Simulation summary

- Mg4Rh3Ni in R-3m: DFT (r2SCAN) a-axis lattice constant 4.343 angstrom, unit-cell parameter c 21.28 angstrom